scandium titanium nitride ScTi2N in Cmmm
functional: PET-MAD-S 1.6 (machine-learned potential)
ΔE_f: -1.05 eV atom⁻¹

intermetallic LaAg in Cmcm
functional: HSE06
ΔE_f: -0.26 eV atom⁻¹

nickel zinc germanide NiZnGe in Pmmm
functional: SevenNet-0 (machine-learned potential)
ΔE_f: -0.21 eV atom⁻¹

Li3MoO3F3 in R3
functional: GGA-PBEsol
ΔE_f: -2.54 eV atom⁻¹

Hf6Nb2WIn3 in Cmmm
functional: PET-OMat-S (machine-learned potential)
ΔE_f: -0.14 eV atom⁻¹

Mg2CdHgZn2Te6 in P2
functional: AM05
ΔE_f: -0.39 eV atom⁻¹

Si2CGe in R3m
functional: LAK
remark: doubtful: it includes the strain energy of another functional's geometry
ΔE_f: 0.41 eV atom⁻¹

Hf4N4At3Br in Fmm2
functional: vdW-DF2
ΔE_f: -1.60 eV atom⁻¹

AuBiOSe in Cmme
functional: HSE06
ΔE_f: -0.56 eV atom⁻¹

strontium actinium gallium oxide SrAcGaO4 in I4mm
functional: r²SCAN+D4
remark: doubtful: it includes the strain energy of another functional's geometry
ΔE_f: -3.04 eV atom⁻¹

Mo3S5Te in Cm
functional: mBEEF
remark: doubtful: it includes the strain energy of another functional's geometry
ΔE_f: -0.71 eV atom⁻¹

Sc3Rh3FeCo2Cd3 in Imm2
functional: r²SCAN
remark: doubtful: it relaxed to a cell whose proportions differ from the given one's by over 8%
ΔE_f: -0.29 eV atom⁻¹

rubidium zinc fluoride Rb3ZnF6 in P-1
functional: GGA-PBEsol
ΔE_f: -2.37 eV atom⁻¹

Sc4Zr2In2ON in I4/mmm
functional: LDA
ΔE_f: -1.48 eV atom⁻¹

InGa5Te3Se3 in Cm
functional: PET-OMAD-S+D3(BJ) (machine-learned potential)
ΔE_f: -0.36 eV atom⁻¹

Sr2Ag2AsPO8 in Amm2
functional: MACE-MPA-0 (machine-learned potential)
ΔE_f: -2.05 eV atom⁻¹

intermetallic AgPbBi in C2/m
functional: HSE06
ΔE_f: 0.06 eV atom⁻¹

ordered Lu2Te1.5S1.5 in Pm
functional: GGA-PBEsol
ΔE_f: -1.61 eV atom⁻¹

TiGeSi in F222
functional: HSE06
remark: doubtful: it includes the strain energy of another functional's geometry
ΔE_f: -0.49 eV atom⁻¹

Fe2Ni3Au in P4/mmm
functional: GGA-PBEsol
ΔE_f: 0.03 eV atom⁻¹

intermetallic Sc2MoGa3 in R-3m
functional: r²SCAN-L
ΔE_f: -0.46 eV atom⁻¹

scandium lanthanum gallium oxide Sc4La3GaO12 in P-1
functional: MACE-MPA-0 (machine-learned potential)
ΔE_f: -3.27 eV atom⁻¹

strontium copper chloride SrCuCl4 in I4/mcm
functional: SevenNet-l3i5 (machine-learned potential)
remark: not the ground state
ΔE_f: -1.49 eV atom⁻¹

lanthanum copper boride LaCu3B in Pm-3m
functional: GGA-PBEsol
ΔE_f: 0.01 eV atom⁻¹